Simulation summary

formula; case; functional; remark; result
otherwise H-terminated Si(001)-(2×1) with rebonded SB steps; reaction Ge2H6(g) → GeH3* + GeH3* (dissociative adsorption) at the two atoms of the upper terrace's last dimer (bare Si and bare Si), 4.73 nm² cell; HSE06-D3(BJ)//r²SCAN+rVV10 with a ωB97M-V cluster correction; not checked against measurements; pre-reaction adsorption energy, negative when bound -0.49 eV
amorphous SiO2 with 4.1 OH per nm²; etch step (*O)3SiF + H(g) → (*O)2SiF• + *OH (H• breaking the Si-O back bond, from the O side), at a site where one Si atom starts bonded to F at 1.58, O at 1.60, O at 1.61, O at 1.63 Å, 1.45 nm² cell; RPBE//r²SCAN+rVV10; "not checked against measurements; one patch of a glass that a learned potential made; one site of one small amorphous model; the reference surface relaxed to a lower form; the surface is metastable, as it has a lower form"; "binding energy of the reactant on the surface before reaction (negative if bound) 0.17 eV; reaction energy with the separated reactants as the zero of energy -0.56 eV"